Compound, Symmetry, Case, Method, Remark, Result
La2Ni2Zn, Immm, -, r2SCAN+rVV10, -, density 7.65 g/cm³; energy above competing phases 0 meV/atom; cohesive energy 4.31 eV/atom; states at Fermi level 0.77 per eV per atom
Lu2ReIr3 intermetallic, "P63/mmc, hexagonal", -, r2SCAN meta-GGA, -, root-mean-square Fermi velocity 3.47 10⁵ m/s; plasma frequency along a 2.69 eV; plasma frequency along b 2.69 eV; plasma frequency along c 6.16 eV
ZnSc2O4 (zinc scandium oxide), "Fd-3m, cubic", -, DFT-LDA, -, bulk modulus 177 GPa
Sc2Ni3Ge5 (scandium nickel germanide), "Cmc21, orthorhombic", -, r2SCAN meta-GGA, -, density 6.91 g/cm³; energy above competing phases 55 meV/atom; cohesive energy 4.66 eV/atom; states at Fermi level 0.34 per eV per atom
SrO3 (strontium oxide), "Aea2, orthorhombic", (100) surface plane, r2SCAN meta-GGA, -, surface energy 0.55 J/m2
Hf3NbMn8 intermetallic, "P3m1, trigonal", (11-20) surface plane, r2SCAN meta-GGA, -, surface energy 2.18 J/m2
Fe4Ni5, P4/mmm, (110) surface, r2SCAN meta-GGA, -, surface energy 2.55 J/m2
antiperovskite Pr3SnN, -, -, r2SCAN meta-GGA, 4f levels left out, computed band gap 0.00 eV
stannite Cu2CdGeTe4, -, -, "r2SCAN+rVV10, Reuss's bound at 300 K", -, Reuss bulk modulus at 300 K by r2SCAN 52.1 GPa
Pb2Zr3S8, C2/m, -, r2SCAN meta-GGA, -, bulk modulus 55 GPa
kesterite-type Ag2ZnGeS4, -, -, r2SCAN+rVV10, -, bulk modulus 69 GPa
ScV3O9 (scandium vanadium oxide), "C2/c, monoclinic", -, r2SCAN+rVV10, -, energy of formation -2.79 eV/atom
LiYbSb (lithium ytterbium antimonide), "Pnma, orthorhombic", -, r2SCAN+rVV10, -, density 7.20 g/cm³; energy above competing phases -67 meV/atom; cohesive energy 3.28 eV/atom; states at Fermi level 0.30 per eV per atom
In8W(PF6)7F6, P-1, -, r2SCAN meta-GGA, -, energy of formation -2.62 eV/atom
MgHf3N (magnesium hafnium nitride), "Pm-3m, cubic", -, r2SCAN meta-GGA, -, energy of the cheapest swap of two unlike atoms 0.30 eV
Hf2Ta3Si4, P21/c, -, r2SCAN meta-GGA, -, net moment 0.00 μB/atom